Mg-Ni-Be-Sn compound MgNiBeSn [F-43m] by DFT-r2SCAN → formation energy 0.12 eV/atom